1. orthorhombic CeCsCl3 in #62: r2SCAN+U (remark: not an altermagnet) maximum spin polarization of the current over all directions 0.00 %, max. AM spin splitting 0.00 eV, mean altermagnetic band splitting 0.000 eV
2. tetragonal Nb2CrO6 in #136: r2SCAN+U maximum spin polarization of the current over all directions 0.00 %, max. AM spin splitting 0.00 eV, mean altermagnetic band splitting 0.000 eV, stabilization energy of the best altermagnetic state over the best non-altermagnetic state -1.4 meV per magnetic atom
3. triclinic Ti5Cr4Si3O20 in #1: r2SCAN+U (remark: not an altermagnet) maximum spin polarization of the current over all directions 0.00 %, max. AM spin splitting 0.00 eV, mean altermagnetic band splitting 0.000 eV
4. monoclinic trivanadium pentoxide in #15: r2SCAN+U (remark: not an altermagnet) maximum spin polarization of the current over all directions 0.00 %, max. AM spin splitting 0.00 eV, mean altermagnetic band splitting 0.000 eV
5. monoclinic TcRuCa2O6 in #14: DFT-r2SCAN (remark: not an altermagnet) maximum spin polarization of the current over all directions 0.00 %, max. AM spin splitting 0.00 eV, mean altermagnetic band splitting 0.000 eV
6. tetragonal AlFe2B2 in #141: DFT-r2SCAN (remark: not an altermagnet) maximum spin polarization of the current over all directions 0.00 %, max. AM spin splitting 0.00 eV, mean altermagnetic band splitting 0.000 eV
7. monoclinic Cu2O3 in #13: r2SCAN+U (remark: not an altermagnet) maximum spin polarization of the current over all directions 0.00 %, max. AM spin splitting 0.00 eV, mean altermagnetic band splitting 0.000 eV
8. Na2Mn(SO4)2·2H2O in P21/c: r2SCAN+U maximum spin polarization of the current over all directions 0.00 %, max. AM spin splitting 0.00 eV, mean altermagnetic band splitting 0.000 eV, stabilization energy of the best altermagnetic state over the best non-altermagnetic state -1.8 meV per magnetic atom
9. monoclinic FeNiHTeO6 in #7: r2SCAN+U (remark: not an altermagnet) maximum spin polarization of the current over all directions 0.00 %, max. AM spin splitting 0.00 eV, mean altermagnetic band splitting 0.000 eV
10. tetragonal ThCu2O4 in #88: r2SCAN+U (remark: not an altermagnet) maximum spin polarization of the current over all directions 0.00 %, max. AM spin splitting 0.00 eV, mean altermagnetic band splitting 0.000 eV
11. cubic Tc2Tb2O7 in #227: DFT-r2SCAN (remark: not an altermagnet, but too close in energy to one to be ranked) maximum spin polarization of the current over all directions 0.00 %, max. AM spin splitting 0.00 eV, mean altermagnetic band splitting 0.000 eV
12. tetragonal CoY in #141: DFT-r2SCAN maximum spin polarization of the current over all directions 40 %, max. AM spin splitting 0.53 eV, mean altermagnetic band splitting 0.097 eV, stabilization energy of the best altermagnetic state over the best non-altermagnetic state 0.3 meV per magnetic atom